HSE06 run on Ta4Co5Sb5 (I-4, tetragonal) finished: computed band gap = 1.5 eV
HSE06 run on C10H8CuN2O6PV (P-1, triclinic) finished: computed band gap = 3.7 eV